First-principles data

Ca2Ni4As3P in P-4m2 was studied in r2SCAN meta-GGA, where its states at the Fermi level per eV per atom of its element (Ca 3d) equals 0.28, its states at the Fermi level per eV per atom of its element (Ni 3d) equals 0.77, its states at the Fermi level per eV per atom of its element (As 4s) equals 0.056, its states at the Fermi level per eV per atom of its element (As 4p) equals 0.44 and its states at the Fermi level per eV per atom of its element (P 3p) equals 0.33.
Within r2SCAN meta-GGA, tetragonal Tb2CoGa8 in P4/mmm, tetragonal is found to have a states at the Fermi level per eV per atom of its element (Tb 5d) of 0.35, a states at the Fermi level per eV per atom of its element (Co 3d) of 0.65, a states at the Fermi level per eV per atom of its element (Ga 4s) of 0.066 and a states at the Fermi level per eV per atom of its element (Ga 4p) of 0.19.
ZnCu$_{3}$Zr$_{4}$ in P4/mmm was studied in r2SCAN meta-GGA, where its states at the Fermi level per eV per atom of its element (Zr 4d) equals 0.76, its states at the Fermi level per eV per atom of its element (Cu 3d) equals 0.11 and its states at the Fermi level per eV per atom of its element (Zn 3d) equals 0.012.
AuRu$_{2}$La$_{3}$ in P4/mmm was studied in r2SCAN meta-GGA, where its states at the Fermi level per eV per atom of its element (La 5d) equals 0.29, its states at the Fermi level per eV per atom of its element (La 4f) equals 0.039, its states at the Fermi level per eV per atom of its element (Ru 4d) equals 0.33 and its states at the Fermi level per eV per atom of its element (Au 5d) equals 0.031.